Computed values

| Formula | Case | Theory | Remark | Initial-state part of the O 1s shift (relative to the substrate's own line) [eV] |
|---|---|---|---|---|
| a-HfO2 functionalized with OH at 6.7 groups/nm² | surface O atom (bonded to 2 Hf, and to O of the adsorbate; 2.2 Å below the adsorbate-free surface's top heavy atom) beside adsorbed atomic O, coverage 0.84 × 10¹⁴ cm⁻² | r2SCAN ΔSCF on r2SCAN+rVV10 geometries | its lab check passed, but had no case like this; one small patch, and a learned potential made the glass; a bond of the surface opens | 1.75 |